Simulation summary

| crystal | symmetry | system | functional | remark | result | lab value |
|---|---|---|---|---|---|---|
| cubic Kr | Fm-3m | - | HSE06+D3 | - | lattice constant a 6.020 Å; density 2.551 g/cm³; mean distance to the nearest neighbour 4.257 Å; shortest distance from Kr to another atom 4.257 Å | a = 5.67 Å (fcc, very low temperature); Kr (solid, Fm-3m): density 3.09 g/cm³ (solidified gas) |
| tetragonal PtB | I4/mmm | [110]–[001] shear strain: +5.4% | DFT-r2SCAN | - | mean distance to the nearest neighbour 1.932 Å; shortest distance from B to its first shell of neighbours 1.708 Å; longest distance from B to its first shell of neighbours 1.708 Å | - |
| monoclinic In4Fe3 | C2/m | - | PET-OMat-S (machine-learned potential) | - | formation energy 0.2 eV per atom | - |
| D019 Co3W | P63/mmc | -2.4% isotropic strain within the (0001) plane | HSEsol | doubtful | energy relative to the unstrained cell 30.66 meV/atom; mean in-plane stress, positive in tension -19.33 GPa | - |
| hexagonal Sn2Ta6As | P-62m | - | MGGAC | - | calculated band gap 0.0 eV | - |
| triclinic Ti3Zr3N | P1 | - | DFT-r2SCAN | - | lattice constant a 4.941 Å; lattice constant b 5.233 Å; lattice constant c 5.514 Å; density 5.658 g/cm³; mean distance to the nearest neighbour 2.150 Å; shortest distance from Zr to its first shell of neighbours 2.219 Å | - |
| tetragonal S | P41212 | under an applied pressure of 4 GPa | vdW-DF-C09 | - | enthalpy relative to the P42/mnm structure -16.68 meV/atom | - |
| monoclinic CH3Cl | P21/c | - | rVV10 | - | electron effective mass 2.08 electron masses | - |
| rhombohedral NaBrF6 | R-3m | - | PET-MAD-S 1.6 (machine-learned potential) | without LO-TO splitting | highest zone-center phonon 571 cm⁻¹ | - |
| tetragonal CuIr6Fe | P4/mmm | - | DFT-r2SCAN | - | density of states within about 0.2 eV of the Fermi level 1.017 states/eV per atom; spin polarisation near the Fermi level 1.29 %; largest spin moment on one atom 3.221 μB | - |
| LuAlTa2N4O2 | Fmm2 | - | DFT-HSE06 | - | electron effective mass 0.33 electron masses | - |
| orthorhombic HgCu2SiO4 | Pmn21 | - | SevenNet-l3i5 (machine-learned potential) | - | bulk modulus 97 GPa | - |
| Bi2Se3 | R-3m | - | DFT-PBEsol | doubtful: the average over energy may be far from the value at the Fermi level itself, and can even change the other way | density of states within about 0.2 eV of the Fermi level 0.244 states/eV per atom | - |
| tetragonal AuUSb2 | P4/nmm | - | HSEsol | - | calculated band gap 0.0 eV | - |
| rhombohedral CuKC2N2 | R-3m | - | DFT-HSE06 | - | formation energy -0.1 eV per atom | - |
| monoclinic PdRhZr4P2 | Pm | - | DFT-PBEsol | - | calculated band gap 0.0 eV | - |